Relaxed structures from a DFT study of interstitial Ca at the 90° Shockley partial in Si (Fd-3m)

They can include metastable forms and reference structures, such as a clean host or a free molecule. Learned potentials proposed many of the starting structures, and made any amorphous part.

The defect in the dipole's cell (CaSi576), relaxed in r2SCAN:
577
Lattice="18.8602 -18.9094 0.0129 21.0645 18.9094 -0.0214 0 0 15.3992" pbc="T T T"
Si 19.649 -16.149 0.011
Si 21.836 -15.347 0.014
Si 21.744 -12.99 0.009
Si 17.301 -12.199 0.008
Si 23.928 -12.16 0.009
Si 17.265 -9.835 0.006
Si 23.902 -9.819 0.007
Si 19.49 -9.054 0.008
Si 19.516 -6.695 0.01
Si 26.128 -6.697 0.002
Si 21.742 -5.909 0.01
Si 28.342 -5.932 0.026
Si 21.841 -3.554 0.013
Si 28.378 -3.588 0.031
Si 15.167 -3.527 0.001
Si 3.684 -2.759 0.013
Si 17.439 -2.756 0.004
Si 24.068 -2.762 0.006
Si 17.736 -0.407 0.014
Si 1.097 0.398 0.03
Si 19.975 0.396 0
Si 20.259 2.745 0.006
Si 7.343 2.791 -0.003
Si 13.744 2.894 0.015
Si 22.51 3.537 0.006
Si 15.953 3.604 0.005
Si 36.241 3.555 -0.012
Si 16.016 5.939 0.006
Si 22.62 5.897 0.001
Si 18.227 6.708 0.002
Si 24.864 6.678 0
Si 24.894 9.044 -0.004
Si 11.643 9.068 -0.005
Si 18.25 9.053 0.002
Si 13.847 9.834 0.026
Si 20.458 9.845 -0.006
Si 27.128 9.83 0.004
Si 20.425 12.2 -0.01
Si 27.104 12.204 -0.006
Si 16.02 12.937 -0.015
Si 22.634 12.992 -0.011
Si 22.542 15.35 -0.014
Si 30.593 -2.851 0.108
Si 3.359 -0.399 0.079
Si 7.633 0.428 0.066
Si 13.82 12.172 0.06
Si 13.346 0.612 0.261
Si 31.159 -0.591 0.455
Si 29.414 0.754 1.044
Si 11.134 0.617 1.252
Si 33.368 -0.622 1.628
Si 11.719 -3.423 1.801
Si 10.579 2.868 1.757
Si 16.331 -16.146 1.928
Si 18.532 -15.345 1.937
Si 18.427 -12.989 1.931
Si 25.029 -12.958 1.92
Si 13.912 -12.238 1.922
Si 20.634 -12.199 1.932
Si 13.9 -9.849 1.919
Si 20.599 -9.844 1.93
Si 27.189 -9.816 1.908
Si 16.139 -9.057 1.932
Si 29.406 -9.085 1.931
Si 9.433 -9.039 1.931
Si 22.806 -9.046 1.933
Si 29.394 -6.761 1.946
Si 16.168 -6.682 1.937
Si 22.832 -6.697 1.933
Si 9.436 -6.636 1.921
Si 18.413 -5.907 1.935
Si 25.047 -5.915 1.929
Si 11.688 -5.822 1.862
Si 25.131 -3.566 1.929
Si 4.837 -3.536 1.942
Si 18.513 -3.543 1.94
Si 33.747 -2.909 1.919
Si 20.761 -2.754 1.932
Si 14.056 -2.701 1.905
Si 21.039 -0.401 1.924
Si 23.309 0.376 1.874
Si 37.714 0.403 1.904
Si 23.619 2.726 1.919
Si 4.082 2.76 1.928
Si 16.966 2.755 1.935
Si 30.394 2.779 1.893
Si 32.769 3.428 1.892
Si 19.193 3.544 1.933
Si 25.911 3.493 1.904
Si 6.232 3.609 1.901
Si 12.713 3.73 1.92
Si 32.737 5.837 1.898
Si 19.299 5.898 1.927
Si 25.993 5.867 1.912
Si 12.736 6.037 1.929
Si 28.258 6.626 1.929
Si 14.952 6.736 1.93
Si 21.524 6.693 1.924
Si 8.346 6.771 1.861
Si 28.27 9.026 1.927
Si 14.955 9.062 1.939
Si 21.557 9.053 1.922
Si 17.154 9.845 1.926
Si 23.782 9.843 1.919
Si 17.119 12.188 1.923
Si 23.758 12.207 1.917
Si 19.311 12.983 1.916
Si 25.98 13.007 1.919
Si 19.216 15.334 1.903
Si 21.401 16.14 1.908
Si 21.087 18.498 1.921
Si 31.581 -5.979 2.023
Si 27.356 -2.816 1.972
Si 7.06 -2.707 1.95
Si 27.626 -0.475 1.958
Si 14.527 -0.373 2.007
Si 4.489 0.414 1.996
Si 16.744 0.401 1.961
Si 31.55 -3.638 2.069
Si 6.8 -0.34 2.103
Ca 31.119 0.355 3.447
Si 11.235 -0.342 3.459
Si 10.659 -2.649 3.749
Si 34.286 0.331 3.69
Si 9.471 3.684 3.692
Si 15.065 -13.009 3.847
Si 26.094 -9.066 3.84
Si 12.779 -9.03 3.838
Si 12.793 -6.63 3.818
Si 8.312 -3.39 3.847
Si 24.068 -2.767 3.85
Si 24.316 -0.414 3.824
Si 36.597 -0.434 3.785
Si 1.11 0.404 3.837
Si 26.547 0.374 3.823
Si 33.988 2.711 3.812
Si 13.686 2.783 3.825
Si 22.522 3.534 3.841
Si 36.222 3.53 3.825
Si 22.632 5.898 3.842
Si 9.453 6.008 3.762
Si 31.617 6.638 3.838
Si 18.209 6.686 3.85
Si 24.88 6.679 3.836
Si 18.238 9.037 3.847
Si 24.913 9.055 3.838
Si 20.447 9.834 3.846
Si 27.152 9.857 3.842
Si 20.415 12.19 3.842
Si 27.148 12.25 3.838
Si 22.622 12.981 3.839
Si 22.522 15.338 3.833
Si 18.113 16.129 3.83
Si 19.654 -16.147 3.861
Si 21.839 -15.342 3.864
Si 21.739 -12.992 3.857
Si 17.291 -12.217 3.854
Si 23.931 -12.193 3.854
Si 10.55 -9.867 3.851
Si 17.262 -9.85 3.853
Si 23.893 -9.85 3.855
Si 19.488 -9.064 3.854
Si 19.519 -6.703 3.854
Si 26.096 -6.737 3.857
Si 28.312 -6.021 3.876
Si 15.054 -5.87 3.86
Si 21.743 -5.909 3.856
Si 8.324 -5.805 3.856
Si 28.312 -3.709 3.905
Si 21.841 -3.552 3.85
Si 34.817 -3.616 3.874
Si 15.124 -3.493 3.867
Si 3.657 -2.768 3.857
Si 17.416 -2.745 3.866
Si 3.341 -0.408 3.862
Si 17.715 -0.395 3.923
Si 13.43 0.425 3.899
Si 19.983 0.393 3.876
Si 20.27 2.744 3.854
Si 26.989 2.699 3.864
Si 7.299 2.892 3.852
Si 29.335 3.389 3.931
Si 15.902 3.554 3.856
Si 29.374 5.806 3.883
Si 15.993 5.906 3.857
Si 11.644 6.774 3.85
Si 11.638 9.093 3.859
Si 13.857 9.815 3.866
Si 13.839 12.136 3.896
Si 16.018 12.95 3.857
Si 30.452 -2.838 4.061
Si 7.711 0.603 4.117
Si 9.912 0.609 5.121
Si 29.775 -1.164 5.603
Si 10.448 2.853 5.625
Si 11.709 -3.436 5.734
Si 27.537 -0.617 5.671
Si 33.395 -0.468 5.731
Si 37.711 0.395 5.704
Si 8.359 6.746 5.712
Si 21.116 18.506 5.734
Si 16.305 -16.158 5.779
Si 18.513 -15.359 5.784
Si 18.415 -13.001 5.783
Si 25.026 -12.946 5.793
Si 13.945 -12.205 5.775
Si 20.623 -12.214 5.783
Si 20.583 -9.861 5.783
Si 13.917 -9.829 5.762
Si 27.195 -9.832 5.76
Si 9.43 -9.051 5.779
Si 22.789 -9.073 5.779
Si 29.4 -9.07 5.797
Si 16.152 -9.049 5.776
Si 29.401 -6.751 5.815
Si 16.18 -6.681 5.774
Si 22.8 -6.732 5.784
Si 9.434 -6.648 5.777
Si 25.006 -5.973 5.783
Si 18.424 -5.907 5.779
Si 11.68 -5.833 5.756
Si 4.821 -3.554 5.771
Si 25.034 -3.648 5.787
Si 18.528 -3.549 5.778
Si 27.22 -2.919 5.811
Si 20.778 -2.756 5.78
Si 33.693 -2.83 5.782
Si 7.029 -2.71 5.763
Si 14.015 -2.696 5.815
Si 21.06 -0.406 5.787
Si 4.328 0.408 5.811
Si 16.584 0.406 5.846
Si 23.302 0.394 5.768
Si 16.953 2.748 5.783
Si 23.601 2.744 5.774
Si 4.085 2.771 5.776
Si 19.189 3.536 5.775
Si 25.876 3.52 5.775
Si 32.865 3.516 5.779
Si 6.24 3.629 5.795
Si 12.66 3.586 5.752
Si 12.704 5.931 5.761
Si 19.297 5.895 5.773
Si 25.975 5.886 5.771
Si 32.788 5.888 5.762
Si 28.235 6.647 5.783
Si 14.916 6.699 5.78
Si 21.526 6.683 5.768
Si 14.934 9.04 5.795
Si 21.557 9.044 5.767
Si 28.262 9.039 5.769
Si 17.144 9.815 5.773
Si 23.783 9.83 5.764
Si 17.119 12.156 5.77
Si 23.753 12.195 5.76
Si 19.306 12.981 5.765
Si 25.973 12.991 5.76
Si 19.218 15.338 5.762
Si 21.406 16.142 5.759
Si 31.621 -6.051 5.852
Si 31.581 -3.742 5.882
Si 6.534 -0.375 5.874
Si 14.262 -0.335 5.945
Si 30.639 2.685 5.887
Si 31.25 0.412 6.393
Si 9.816 -0.374 7.304
Si 10.408 -2.682 7.591
Si 26.667 0.331 7.641
Si 34.525 0.365 7.601
Si 9.467 3.676 7.584
Si 9.444 5.998 7.64
Si 19.649 -16.151 7.708
Si 21.836 -15.349 7.712
Si 15.075 -12.997 7.706
Si 21.742 -12.993 7.708
Si 17.296 -12.204 7.709
Si 23.926 -12.165 7.709
Si 10.549 -9.868 7.706
Si 17.262 -9.839 7.707
Si 23.898 -9.825 7.707
Si 12.785 -9.054 7.689
Si 19.487 -9.056 7.708
Si 26.105 -9.046 7.686
Si 12.813 -6.668 7.668
Si 19.513 -6.696 7.711
Si 26.124 -6.71 7.703
Si 8.259 -5.884 7.7
Si 15.069 -5.897 7.7
Si 21.739 -5.909 7.711
Si 28.336 -5.946 7.735
Si 21.833 -3.551 7.717
Si 28.377 -3.608 7.737
Si 34.806 -3.638 7.691
Si 8.185 -3.511 7.691
Si 15.166 -3.531 7.701
Si 3.683 -2.757 7.708
Si 17.439 -2.757 7.703
Si 24.062 -2.767 7.714
Si 30.551 -2.745 7.737
Si 17.737 -0.408 7.711
Si 24.381 -0.418 7.678
Si 36.736 -0.418 7.654
Si 1.102 0.398 7.715
Si 19.978 0.394 7.695
Si 20.26 2.744 7.703
Si 26.996 2.685 7.678
Si 34.02 2.701 7.704
Si 7.343 2.789 7.696
Si 13.743 2.895 7.714
Si 29.307 3.424 7.743
Si 22.512 3.537 7.702
Si 36.23 3.547 7.696
Si 15.952 3.605 7.703
Si 29.359 5.823 7.703
Si 16.016 5.941 7.705
Si 22.62 5.897 7.698
Si 31.609 6.637 7.689
Si 11.648 6.739 7.683
Si 18.227 6.708 7.698
Si 24.865 6.673 7.7
Si 24.894 9.04 7.695
Si 11.644 9.06 7.694
Si 18.249 9.053 7.699
Si 13.853 9.814 7.732
Si 20.457 9.845 7.692
Si 27.13 9.821 7.697
Si 20.425 12.2 7.689
Si 27.105 12.2 7.689
Si 16.02 12.936 7.688
Si 22.633 12.991 7.686
Si 22.541 15.35 7.683
Si 18.104 16.127 7.684
Si 3.362 -0.398 7.768
Si 7.632 0.427 7.765
Si 13.831 12.141 7.775
Si 13.345 0.613 7.959
Si 31.247 -0.596 8.538
Si 11.133 0.617 8.951
Si 33.436 -0.6 9.429
Si 11.719 -3.424 9.5
Si 10.579 2.867 9.457
Si 16.339 -16.145 9.629
Si 18.536 -15.343 9.634
Si 18.431 -12.987 9.63
Si 25.028 -12.961 9.619
Si 13.9 -12.255 9.628
Si 20.637 -12.197 9.631
Si 13.894 -9.863 9.621
Si 20.6 -9.842 9.629
Si 27.189 -9.821 9.607
Si 16.133 -9.063 9.633
Si 29.408 -9.097 9.631
Si 9.431 -9.041 9.631
Si 22.807 -9.044 9.633
Si 29.404 -6.778 9.641
Si 16.164 -6.687 9.637
Si 22.833 -6.695 9.633
Si 9.435 -6.636 9.62
Si 18.41 -5.91 9.637
Si 25.048 -5.915 9.627
Si 11.686 -5.823 9.561
Si 25.135 -3.564 9.633
Si 4.834 -3.533 9.637
Si 18.508 -3.546 9.642
Si 33.731 -2.916 9.632
Si 20.756 -2.756 9.638
Si 7.058 -2.706 9.648
Si 14.055 -2.701 9.604
Si 21.02 -0.403 9.63
Si 27.601 -0.447 9.626
Si 23.282 0.388 9.598
Si 37.747 0.407 9.59
Si 23.61 2.736 9.623
Si 4.081 2.759 9.627
Si 16.964 2.756 9.633
Si 32.732 3.379 9.62
Si 19.191 3.544 9.629
Si 25.905 3.492 9.627
Si 6.231 3.607 9.6
Si 12.713 3.729 9.62
Si 32.725 5.797 9.61
Si 19.297 5.899 9.625
Si 25.985 5.868 9.62
Si 12.737 6.035 9.63
Si 28.249 6.629 9.643
Si 14.954 6.731 9.635
Si 21.522 6.694 9.622
Si 8.345 6.767 9.561
Si 28.266 9.03 9.623
Si 14.958 9.056 9.648
Si 21.556 9.054 9.62
Si 17.156 9.841 9.625
Si 23.78 9.843 9.617
Si 17.123 12.183 9.622
Si 23.756 12.209 9.615
Si 19.314 12.983 9.616
Si 25.978 13.011 9.611
Si 19.219 15.333 9.606
Si 21.403 16.139 9.605
Si 21.107 18.5 9.607
Si 31.586 -5.983 9.713
Si 31.526 -3.652 9.719
Si 27.356 -2.806 9.666
Si 14.526 -0.373 9.704
Si 4.486 0.413 9.693
Si 16.742 0.401 9.657
Si 30.376 2.646 9.722
Si 6.797 -0.34 9.801
Si 29.792 0.349 10.062
Si 11.234 -0.341 11.158
Si 10.659 -2.647 11.447
Si 34.387 0.365 11.372
Si 9.47 3.684 11.393
Si 15.078 -13.002 11.546
Si 26.091 -9.07 11.539
Si 12.777 -9.029 11.537
Si 12.792 -6.63 11.517
Si 8.311 -3.387 11.546
Si 24.295 -0.409 11.541
Si 36.65 -0.414 11.476
Si 1.112 0.404 11.538
Si 26.523 0.358 11.527
Si 34.011 2.715 11.513
Si 13.686 2.783 11.526
Si 22.513 3.539 11.545
Si 36.229 3.543 11.522
Si 22.626 5.902 11.543
Si 9.453 6.008 11.463
Si 31.609 6.64 11.539
Si 24.872 6.685 11.54
Si 18.239 9.035 11.547
Si 24.909 9.061 11.537
Si 20.447 9.834 11.547
Si 27.144 9.876 11.532
Si 20.416 12.19 11.542
Si 27.144 12.262 11.53
Si 22.623 12.983 11.539
Si 22.523 15.339 11.533
Si 18.116 16.137 11.528
Si 19.656 -16.147 11.56
Si 21.84 -15.342 11.563
Si 21.74 -12.992 11.557
Si 17.299 -12.208 11.552
Si 23.931 -12.194 11.554
Si 10.549 -9.867 11.55
Si 23.893 -9.852 11.554
Si 17.268 -9.845 11.552
Si 19.492 -9.059 11.554
Si 19.522 -6.7 11.555
Si 26.093 -6.743 11.553
Si 28.307 -6.038 11.56
Si 15.052 -5.87 11.559
Si 21.745 -5.906 11.556
Si 8.322 -5.801 11.553
Si 28.327 -3.731 11.578
Si 21.844 -3.552 11.556
Si 34.826 -3.629 11.564
Si 15.122 -3.493 11.567
Si 3.658 -2.768 11.556
Si 24.072 -2.762 11.553
Si 17.413 -2.745 11.567
Si 3.342 -0.407 11.563
Si 17.705 -0.394 11.622
Si 13.43 0.426 11.598
Si 19.968 0.396 11.579
Si 20.263 2.746 11.553
Si 26.98 2.694 11.585
Si 7.298 2.892 11.552
Si 15.903 3.552 11.557
Si 29.355 5.834 11.6
Si 15.995 5.903 11.56
Si 18.21 6.685 11.55
Si 11.646 6.772 11.552
Si 11.641 9.09 11.56
Si 13.857 9.82 11.572
Si 13.839 12.144 11.593
Si 16.025 12.943 11.556
Si 30.466 -2.873 11.696
Si 29.318 3.436 11.664
Si 7.707 0.602 11.818
Si 29.901 -0.631 12.236
Si 9.91 0.608 12.82
Si 27.703 -0.6 13.296
Si 33.501 -0.438 13.341
Si 10.448 2.852 13.325
Si 11.708 -3.433 13.433
Si 37.732 0.4 13.409
Si 8.36 6.749 13.412
Si 21.126 18.508 13.444
Si 16.316 -16.152 13.473
Si 18.521 -15.353 13.483
Si 18.422 -12.995 13.481
Si 25.027 -12.944 13.493
Si 13.951 -12.197 13.469
Si 20.629 -12.206 13.483
Si 20.591 -9.851 13.482
Si 13.921 -9.823 13.46
Si 27.197 -9.828 13.459
Si 22.799 -9.059 13.478
Si 29.403 -9.064 13.495
Si 9.429 -9.041 13.475
Si 16.155 -9.044 13.474
Si 16.182 -6.678 13.473
Si 22.817 -6.714 13.483
Si 29.399 -6.743 13.504
Si 9.434 -6.642 13.475
Si 31.607 -6.004 13.532
Si 18.425 -5.905 13.478
Si 25.027 -5.942 13.477
Si 11.681 -5.829 13.455
Si 4.821 -3.552 13.472
Si 25.082 -3.607 13.486
Si 18.528 -3.547 13.478
Si 27.291 -2.887 13.479
Si 20.777 -2.754 13.482
Si 33.714 -2.806 13.461
Si 7.029 -2.709 13.463
Si 14.014 -2.695 13.515
Si 21.047 -0.402 13.488
Si 4.322 0.407 13.515
Si 16.581 0.405 13.549
Si 23.28 0.396 13.476
Si 16.953 2.746 13.484
Si 23.588 2.744 13.475
Si 4.084 2.772 13.477
Si 19.187 3.537 13.477
Si 25.859 3.523 13.485
Si 32.867 3.527 13.459
Si 6.24 3.63 13.496
Si 12.66 3.585 13.453
Si 12.705 5.93 13.463
Si 19.296 5.896 13.475
Si 25.971 5.893 13.472
Si 32.796 5.898 13.456
Si 14.916 6.7 13.483
Si 21.524 6.685 13.472
Si 28.213 6.708 13.47
Si 14.934 9.042 13.497
Si 21.557 9.045 13.469
Si 28.249 9.078 13.461
Si 17.146 9.812 13.474
Si 23.782 9.834 13.465
Si 17.122 12.152 13.47
Si 23.752 12.198 13.461
Si 19.308 12.982 13.466
Si 25.973 12.993 13.461
Si 19.221 15.34 13.457
Si 21.409 16.143 13.461
Si 31.582 -3.683 13.563
Si 6.53 -0.375 13.577
Si 14.26 -0.334 13.646
Si 30.652 2.683 13.553
Si 31.346 0.385 13.723
Si 9.816 -0.373 15.005
Si 10.408 -2.681 15.291
Si 24.415 -0.427 15.342
Si 26.751 0.311 15.313
Si 34.526 0.385 15.269
Si 9.467 3.677 15.284
Si 9.444 6 15.339
Si 15.081 -12.989 15.4
Si 10.558 -9.848 15.402
Si 12.792 -9.04 15.386
Si 26.109 -9.037 15.385
Si 12.818 -6.658 15.366
Si 8.26 -5.883 15.401
Si 15.073 -5.891 15.4
Si 34.81 -3.638 15.37
Si 8.186 -3.51 15.391
Si 36.732 -0.413 15.354
Si 27.022 2.685 15.365
Si 34.032 2.72 15.38
Si 29.295 3.501 15.355
Si 29.362 5.893 15.357
Si 11.648 6.745 15.383
Si 31.617 6.669 15.373
Si 18.106 16.13 15.379
